Simulation summary

1. tetragonal VPt2Ge (I4/mmm), at the lattice parameters of VNi2Ge: PBEsol+DMFT largest persistent d-electron local moment in the paramagnet 1.296 Bohr magnetons, instantaneous d-shell moment (maximum over sites) 2.140 Bohr magnetons
2. tetragonal YHfCoGe2 (I-4m2): PBEsol+DMFT largest persistent d-electron local moment in the paramagnet 0.350 Bohr magnetons, instantaneous d-shell moment (maximum over sites) 1.501 Bohr magnetons, m*/m_band 1.345
3. trigonal Mn2Co3Si (P-3m1): PBEsol+DMFT largest persistent d-electron local moment in the paramagnet 3.316 Bohr magnetons, instantaneous d-shell moment (maximum over sites) 3.517 Bohr magnetons
4. VZn5Ag2 (I4/mmm), on the lattice of VAu5Ag2: PBEsol+DMFT largest persistent d-electron local moment in the paramagnet 3.172 Bohr magnetons, instantaneous d-shell moment (maximum over sites) 3.504 Bohr magnetons
5. Mn2Fe3In4 (P-3m1), at 12 GPa: PBEsol+DMFT largest persistent d-electron local moment in the paramagnet 3.014 Bohr magnetons, instantaneous d-shell moment (maximum over sites) 3.263 Bohr magnetons
6. orthorhombic Fe2Pd3Pt2Ni (Amm2), uniaxial strain ε = -4.5% along [010]: PBEsol+DMFT largest persistent d-electron local moment in the paramagnet 2.676 Bohr magnetons, instantaneous d-shell moment (maximum over sites) 2.862 Bohr magnetons
7. tetragonal CrCo7 (P4/mmm), biaxial ε_∥ = -1.5%, (001) plane: PBEsol+DMFT largest persistent d-electron local moment in the paramagnet 0.851 Bohr magnetons, instantaneous d-shell moment (maximum over sites) 2.093 Bohr magnetons, m*/m_band 1.840
8. tetragonal Mn4FeAl5 (P4/mmm): PBEsol+DMFT largest persistent d-electron local moment in the paramagnet 2.243 Bohr magnetons, instantaneous d-shell moment (maximum over sites) 2.746 Bohr magnetons
9. trigonal CoPt2Ni9 (P-3m1), biaxial ε_∥ = +0.5%, (0001) plane: PBEsol+DMFT largest persistent d-electron local moment in the paramagnet 1.619 Bohr magnetons, instantaneous d-shell moment (maximum over sites) 1.887 Bohr magnetons
10. cubic MnRu2Sb (Fm-3m): PBEsol+DMFT largest persistent d-electron local moment in the paramagnet 3.664 Bohr magnetons, instantaneous d-shell moment (maximum over sites) 3.804 Bohr magnetons
11. Mn2CrTiS6 (R3): PBEsol+DMFT (remark: not the ground state) largest persistent d-electron local moment in the paramagnet 3.930 Bohr magnetons, instantaneous d-shell moment (maximum over sites) 4.054 Bohr magnetons
12. monoclinic HfMo2VN4 (Cm): PBEsol+DMFT (remark: doubtful: the cells may differ in a second way, such as a distortion that only some of them made, so their differences needn't come from the stated change) largest persistent d-electron local moment in the paramagnet 0.323 Bohr magnetons, instantaneous d-shell moment (maximum over sites) 1.772 Bohr magnetons
13. rhombohedral PtNi2Al4 (R-3m): PBEsol+DMFT largest persistent d-electron local moment in the paramagnet 0.031 Bohr magnetons, instantaneous d-shell moment (maximum over sites) 0.934 Bohr magnetons, m*/m_band 1.060
14. Hf2ZrCr3N6 (P-62m): PBEsol+DMFT largest persistent d-electron local moment in the paramagnet 0.576 Bohr magnetons, instantaneous d-shell moment (maximum over sites) 1.984 Bohr magnetons, m*/m_band 1.507
15. monoclinic CrBi4Te7 (C2/m), biaxial ε_∥ = -1.6%, (010) plane: PBEsol+DMFT largest persistent d-electron local moment in the paramagnet 3.995 Bohr magnetons, instantaneous d-shell moment (maximum over sites) 4.118 Bohr magnetons
16. rhombohedral Hf2VS6 (R-3), biaxial ε_∥ = -3%, (0001) plane: PBEsol+DMFT largest persistent d-electron local moment in the paramagnet 0.937 Bohr magnetons, instantaneous d-shell moment (maximum over sites) 1.899 Bohr magnetons, m*/m_band 1.758
17. TiSn3S4Te4 (C2), -1.5% biaxial strain in the (100) plane: PBEsol+DMFT largest persistent d-electron local moment in the paramagnet 0.049 Bohr magnetons, instantaneous d-shell moment (maximum over sites) 1.471 Bohr magnetons, m*/m_band 1.021
18. orthorhombic WRu4Co3 (Cmm2), external pressure of 1.5 GPa: PBEsol+DMFT largest persistent d-electron local moment in the paramagnet 0.335 Bohr magnetons, instantaneous d-shell moment (maximum over sites) 1.551 Bohr magnetons, m*/m_band 1.417
19. orthorhombic HfZrTi2Ge8 (Pmm2): PBEsol+DMFT largest persistent d-electron local moment in the paramagnet 0.087 Bohr magnetons, instantaneous d-shell moment (maximum over sites) 1.630 Bohr magnetons, m*/m_band 1.069
20. Na2AgRhCl6 (Fm-3m): PBEsol+DMFT largest persistent d-electron local moment in the paramagnet 0.033 Bohr magnetons, instantaneous d-shell moment (maximum over sites) 1.099 Bohr magnetons
21. hexagonal Ni3In2Bi (P6/mmm), biaxial ε_∥ = +0.75%, (0001) plane: PBEsol+DMFT largest persistent d-electron local moment in the paramagnet 0.075 Bohr magnetons, instantaneous d-shell moment (maximum over sites) 0.966 Bohr magnetons, m*/m_band 1.291
22. tetragonal TiMn2Fe5 (I4/mmm), (001) plane strained biaxially by +3%, remaining dimensions unchanged: PBEsol+DMFT largest persistent d-electron local moment in the paramagnet 3.329 Bohr magnetons, instantaneous d-shell moment (maximum over sites) 3.548 Bohr magnetons
23. L12 Ni3Si, biaxial ε_∥ = -2%, (110) plane: PBEsol+DMFT largest persistent d-electron local moment in the paramagnet 0.074 Bohr magnetons, instantaneous d-shell moment (maximum over sites) 0.999 Bohr magnetons, m*/m_band 1.456
24. L12 CoPt3, uniaxial strain ε = +1% along [001]: PBEsol+DMFT largest persistent d-electron local moment in the paramagnet 1.676 Bohr magnetons, instantaneous d-shell moment (maximum over sites) 1.946 Bohr magnetons, m*/m_band 3.323